Calculations on Au8In2Al3 [No. 65] with DFT (r2SCAN) yield an EFG Vzz (In) of -4.62 ×10²¹ V/m², an EFG asymmetry parameter η at the In site of 0.70, a magnitude of e²qQ/h at the In site of 86.2 MHz and a position of the highest-frequency peak in the indium NQR spectrum of 13.8 MHz.
Calculations on MoPd12Sn3 [No. 123] with DFT (r2SCAN) yield a Drude plasma frequency of 2.47 eV, a square root of the mean-square Fermi velocity of 3.34 ×10⁵ m/s, a ρλ of 29.2 ×10⁻¹⁶ Ω m², a minimum unscreened plasma frequency of 1.82 eV, a maximum plasma energy ħω_p of 2.73 eV and a ρλ product along the best axis of 23.9 ×10⁻¹⁶ Ω m².
With r²SCAN+rVV10, we obtain for Sr2Au2SbAs [P-6m2] a mean imaginary part of the interband dielectric function from 800 to 2500 nm of 7.1.
Calculations on K3CaNp2O9 [No. 164] with DFT (r2SCAN) yield a Fermi-level DOS including spin-orbit effects of 0.74 per eV per atom.
With DFT (r2SCAN), we obtain for ZrTeO5 [C2/c] a Zr 4d PDOS per atom integrated over occupied states of 1.7, a band center ε_4d − E_VBM of occupied Zr states of -3.64 eV, a Te 5s PDOS per atom integrated over occupied states of 0.6, a band center ε_5s − E_VBM of occupied Te states of -10.03 eV, a Te 5p PDOS per atom integrated over occupied states of 1.2 and a band center ε_5p − E_VBM of occupied Te states of -6.09 eV.
With r²SCAN+rVV10, we obtain for MoNF3 [No. 2] a modulus of elasticity in shear of 12.8 GPa, a Young's modulus of 31.8 GPa, a transverse contraction ratio of 0.24, a D_calc of 3.76 g/cm3, a K of 15.4 GPa and a universal anisotropy index (5G_V/GR + KV/KR − 6) of 2.9.
Calculations on NiRu2Ir3 [No. 12] with DFT (r2SCAN) yield an enthalpy of formation of 0.01 eV atom⁻¹.
With r²SCAN+rVV10, we obtain for InW3Te3 [No. 176] a lightness (L*) of 74, a CIELAB red-green coordinate a* of -1, a CIELAB b* (+ yellow, − blue) of 1 and a chroma C* of 1.
Calculations on Tb3Ag3Ga8 [No. 71] with DFT (r2SCAN) yield a real part of the dielectric constant at a wavelength of 633 nm of 1.1 and an imaginary permittivity ε″ at 633 nm of 34.
Calculations on SrPdAu11 [C2/m] with DFT (r2SCAN) yield a 450 nm reflectance of 48 %, a 550 nm reflectance of 56 %, a 633 nm reflectance of 63 % and a 650 nm reflectance of 64 %.
Calculations on Tl2PbS2 [P-3m1] with r²SCAN+rVV10 yield a mean Bader basin volume V_Bader of Tl of 32.1 Å³, a mean Bader basin volume V_Bader of Pb of 23.9 Å³ and a mean Bader basin volume V_Bader of S of 27.4 Å³.
Calculations on ZnMnCl4 [P2/m] with r²SCAN+U+rVV10 yield a mean Bader charge on zinc atoms of 1.22 e, a mean Bader charge on manganese atoms of 1.45 e and a mean Bader charge on chlorine atoms of -0.67 e.